r2SCAN ΔSCF on r2SCAN+rVV10 geometries predicts that an N atom (in H3N2Ni; bonded to H, N and Ni; accepting an H bond from O) of the adsorbed product of the step O-Ni(acac)* + N2H4 → O-Ni(NHNH2)* + Hacac (earlier: Ni(acac)2 binds at O-H and loses acac as Hacac) on α-cristobalite SiO₂(101) with 4.9 Q³ silanols/nm² (surface coverage 0.61 nm⁻²) (remark: its lab check passed, but had no case like this; the product may have lower forms) has a N 1s binding energy (referenced to the vacuum level of the adsorbate-free surface, calibrated to one measured line) of 405.82 eV.
PBEsol ΔSCF on r2SCAN+rVV10 geometries predicts that an N atom (in CH6AlN2; bonded to 2 H and N; accepting an H bond from N) of the adsorbed product of the step N-AlMe2* + N2H4 → N-AlMe(NHNH2)* + CH4 (earlier: AlMe3 monomer binds at N-H and loses Me as CH4) on AlN(101̄0) with coadsorbed NH₂ and H, one on each first-layer Al and N atom, respectively (surface coverage 1.08 nm⁻²) (remark: its lab check passed, but had no case like this; the product may have lower forms) has a N 1s binding energy (referenced to the vacuum level of the adsorbate-free surface, calibrated to one measured line) of 404.10 eV and a N 1s binding energy shift relative to the substrate peak of 3.16 eV.
HSE06 ΔSCF on r2SCAN+rVV10 geometries predicts that an N atom (in a molecule with no bond to the surface; bonded to 2 H and C; accepting an H bond from N, donating 2 H bonds to N) of intact adsorbed (3-aminopropyl)triethoxysilane on β-Si3N4(0001) with 6.0 NH2 and 6.0 NH per nm² (coverage 0.67 per nm²) (remark: its lab check passed, but had no case like this) has a N 1s binding energy (referenced to the vacuum level of the adsorbate-free surface, calibrated to one measured line) of 402.57 eV and a N 1s binding energy shift relative to the substrate peak of 2.14 eV.
r2SCAN ΔSCF on r2SCAN+rVV10 geometries predicts that an N atom (in C8H20N2Si; bonded to H, C and Si, and to Ir of the surface) of reacted SiH2(NHtBu)2 (split into C8H20N2Si (on Ir) and 2 × H (on Ir)) on pristine Ir(111) (surface coverage 0.63 nm⁻²) (remark: its lab check passed, but had no case like this; other products may be lower) has a N 1s BE (vs. EF, one-point calibration to experiment) of 398.37 eV.
r2SCAN ΔSCF on r2SCAN+rVV10 geometries gives an N atom (in C4H12HfN2; bonded to 2 C and Hf) of the adsorbed product of the step O-H* + O-Hf(NMe2)3* → (O)2Hf(NMe2)2* + HNMe2 (earlier: Hf(NMe2)4 binds at O-H and loses NMe2 as HNMe2) on amorphous HfO2 with 6.7 OH per nm² (coverage 0.84 per nm²) (remark: its lab check passed, but had no case like this; one small patch, and a learned potential made the glass; the product may have lower forms) a N 1s binding energy (referenced to the vacuum level of the adsorbate-free surface, calibrated to one measured line) of 402.05 eV.
PBEsol ΔSCF on r2SCAN+rVV10 geometries gives an N atom (in C6H14N; bonded to 2 C, and to 2 Co of the surface) of the adsorbed product of the step SiH3(NiPr2) → SiH3* + NiPr2* on bare Co(0001) (coverage 1.19 per nm²) (remark: its lab check passed, but had no case like this; the product may have lower forms) a N 1s BE (vs. EF, one-point calibration to experiment) of 397.86 eV.
PBEsol ΔSCF on r2SCAN+rVV10 geometries predicts that an N atom (bonded to 2 C and Hf, and to Al of the surface; one of 2 alike) of intact adsorbed Hf(NEtMe)4 on pristine Al(111) (surface coverage 0.69 nm⁻²) (remark: its lab check passed, but had no case like this) has a N 1s BE (vs. EF, one-point calibration to experiment) of 398.84 eV.
HSE06 ΔSCF on r2SCAN+rVV10 geometries predicts that an N atom (bonded to 2 C and Si, and to Ti of the surface) of intact adsorbed SiMe3(NMe2) on bare, unpassivated (101) surface of the anatase polymorph of TiO₂ (surface coverage 0.86 nm⁻²) (remark: its lab check passed, but had no case like this) has a N 1s binding energy (referenced to the vacuum level of the adsorbate-free surface, calibrated to one measured line) of 404.40 eV.
RPBE ΔSCF on r2SCAN+rVV10 geometries predicts that an N atom (bonded to 2 C and Hf) of intact adsorbed Hf(NEtMe)4 on pristine TiN(100) (surface coverage 0.56 nm⁻²) (remark: its lab check passed, but had no case like this; the hole is probably overscreened in this small cell; a charge-transfer final state, so the main line may lie higher) has a N 1s BE (vs. EF, one-point calibration to experiment) of 398.66 eV and a N 1s binding energy shift relative to the substrate peak of 1.44 eV.
r2SCAN ΔSCF on r2SCAN+rVV10 geometries gives an N atom (bonded to N and C, and to Ge of the surface) of intact adsorbed benzotriazole on pristine p(2×2)-reconstructed Ge(100) with buckled dimers (surface coverage 0.78 nm⁻²) (remark: its lab check passed, but had no case like this; less sure, as electrons probably drifted into a level that the hole pulls down) a N 1s binding energy (referenced to the vacuum level of the adsorbate-free surface, calibrated to one measured line) of 405.74 eV.
RPBE ΔSCF on r2SCAN+rVV10 geometries gives an N atom (bonded to 2 C and Zr, and to W of the surface; one of 2 alike) of intact adsorbed ZrCp(NMe2)3 on pristine W(110) (surface coverage 0.88 nm⁻²) (remark: its lab check passed, but had no case like this; partly dissociated, with a bond stretched by over 18%) a N 1s BE (vs. EF, one-point calibration to experiment) of 398.70 eV.
r2SCAN ΔSCF on r2SCAN+rVV10 geometries gives an N atom (bonded to 2 C and Ti; N-C 1.45 Å, N-Ti 1.94 Å) of intact adsorbed Ti(NMe2)4 on pristine Cu(111) (surface coverage 0.67 nm⁻²) (remark: its lab check passed, but had no case like this; the hole is probably overscreened in this small cell; a charge-transfer final state, so the main line may lie higher) a N 1s BE (vs. EF, one-point calibration to experiment) of 398.17 eV.
PBEsol ΔSCF on HSE06 geometries predicts that an added N atom (bonded to 3 Ge at 1.92 Å; 1.2 Å into the Ge from the interface) at a Ge dangling bond (backed by three Ge) with N in place of the Ge (charge 0; 1.2 Å into the Ge from the interface) in a stack of Al₂O₃/Ge(001) stack (remark: atoms' shifts narrowly missed their lab check; one small model of the interface; a final state kept from drawing electrons into an empty level) has a N 1s BE (vs. Ge VBM, calibrated to one measured peak) of 397.42 eV.
r2SCAN ΔSCF on r2SCAN+rVV10 geometries gives an N atom (bonded to 2 C, and to Al of the surface) of intact adsorbed pyridine on clean α-Al₂O₃(11̄02) slab (surface coverage 0.82 nm⁻²) a N 1s binding energy (referenced to the vacuum level of the adsorbate-free surface, calibrated to one measured line) of 405.58 eV.
PBEsol ΔSCF on r2SCAN+rVV10 geometries predicts that an N atom (bonded to 2 C and Si, and to Ga of the surface) of intact adsorbed SiMe2(NMe2)2 on pristine GaAs(110) (surface coverage 0.74 nm⁻²) (remark: its lab check passed, but had no case like this) has a N 1s binding energy (referenced to the vacuum level of the adsorbate-free surface, calibrated to one measured line) of 404.42 eV.
r2SCAN ΔSCF on r2SCAN+rVV10 geometries predicts that an N atom (bonded to 2 C and Mo) of intact adsorbed Mo(NtBu)2(NMe2)2 on pristine Ru(0001) (surface coverage 0.63 nm⁻²) (remark: its lab check passed, but had no case like this; partly dissociated, with a bond stretched by over 18%) has a N 1s BE (vs. EF, one-point calibration to experiment) of 397.76 eV.
HSE06 ΔSCF on r2SCAN+rVV10 geometries predicts that an N atom (in C6H18HfN3; bonded to 2 C and Hf; one of 3 alike) of the adsorbed product of the step C-H* + Hf(NMe2)4 → C-Hf(NMe2)3* + HNMe2 on fully hydrogen-passivated diamond(111) surface, one H on every top C (surface coverage 1.14 nm⁻²) (remark: its lab check passed, but had no case like this; the product may have lower forms) has a N 1s binding energy (referenced to the vacuum level of the adsorbate-free surface, calibrated to one measured line) of 402.54 eV.
LAK ΔSCF on r2SCAN geometries predicts that an N atom (bonded to 6 Ti at 2.09 to 2.14 Å; 3.1 Å from the defect's centre; 4.3 Å into the electrode from the electrode's outer plane) at an N vacancy (4.3 Å into the electrode from the electrode's outer plane) in a stack of stack of ZrO₂ (monoclinic, (010) orientation) between TiN(001) electrodes with its oxygen content raised by 5.5 atoms/nm² (remark: atoms' shifts narrowly missed their lab check; one small model of the interface) has a Fermi-level-referenced N 1s binding energy (calibrated with one measured line) of 397.26 eV and a N 1s core-level shift (CLS) referenced to the mean binding energy within the electrode in the absence of the defect of 0.14 eV.
PBEsol ΔSCF on r2SCAN+rVV10 geometries gives an N atom (bonded to 2 C and W) of intact adsorbed W(NtBu)2(NMe2)2 on pristine Mo(110) (surface coverage 0.65 nm⁻²) (remark: its lab check passed, but had no case like this; partly dissociated, with a bond stretched by over 18%; at best metastable, as a reacted form is lower) a N 1s BE (vs. EF, one-point calibration to experiment) of 398.27 eV.
r2SCAN ΔSCF on r2SCAN+rVV10 geometries gives an N atom (in C8H25HfN4; bonded to 2 C and Hf, and to In of the surface) of reacted Hf(NMe2)4 (turned into C8H25HfN4 (with H from the slab, on In and O)) on surface-hydroxylated bixbyite-structured In₂O₃(111) bearing 3.4 bridge-bonded OH per nm² (surface coverage 0.56 nm⁻²) (remark: its lab check passed, but had no case like this; other products may be lower) a N 1s binding energy (referenced to the vacuum level of the adsorbate-free surface, calibrated to one measured line) of 402.09 eV.
r2SCAN ΔSCF on r2SCAN+rVV10 geometries gives an N atom (in C4H13N2OTi; bonded to 2 C and Ti) of the adsorbed product of the step O-Ti(NMe2)3* + H2O → O-Ti(NMe2)2(OH)* + HNMe2 (earlier: Ti(NMe2)4 binds at O-H and loses NMe2 as HNMe2) on am-InGaZnO₄ with a surface OH concentration of 6.9 per nm² (surface coverage 0.86 nm⁻²) (remark: its lab check passed, but had no case like this; one small patch, and a learned potential made the glass; the surface is metastable, as it has a lower form; the product may have lower forms) a N 1s binding energy (referenced to the vacuum level of the adsorbate-free surface, calibrated to one measured line) of 402.69 eV.
PBEsol ΔSCF on r2SCAN+rVV10 geometries predicts that an N atom (bonded to H and 2 Si, and to Si of the surface) of intact adsorbed SiMe3(NHSiMe3) on bare Si0.5Ge0.5(100), with buckled dimers (p(2×2)) (coverage 0.82 per nm²) (remark: its lab check passed, but had no case like this; one random arrangement of the alloy) has a N 1s binding energy (referenced to the vacuum level of the adsorbate-free surface, calibrated to one measured line) of 404.41 eV.
HSE06 ΔSCF predicts that an N atom (bonded to 4 Si at 1.80 to 1.92 Å; 4.2 Å from the defect's centre; 1.0 Å into the amorphous SiO2 from the interface at the Si face (0001) of 4H-SiC) at an O vacancy (charge +2; 3.9 Å into the amorphous SiO2 from the interface at the Si face (0001) of 4H-SiC) in a stack of nitrogen-containing SiO₂ on the ±(0001) surfaces of 4H-SiC (remark: atoms' shifts narrowly missed their lab check; one small model of the interface; not converged with the cell's size) has a N 1s CEBE (zero at EV of 4H-SiC, scale calibrated to one measured line) of 398.42 eV.
r2SCAN ΔSCF on r2SCAN+rVV10 geometries predicts that an N atom (bonded to 2 C and Zr, and to Zr of the surface; one of 2 alike) of intact adsorbed ZrCp(NMe2)3 on hydroxylated m-ZrO₂(1̄11) at a bridging OH coverage of 4.5 nm⁻² (surface coverage 0.75 nm⁻²) (remark: its lab check passed, but had no case like this; partly dissociated, with a bond stretched by over 18%; a bond of the surface opens) has a N 1s binding energy (referenced to the vacuum level of the adsorbate-free surface, calibrated to one measured line) of 402.48 eV.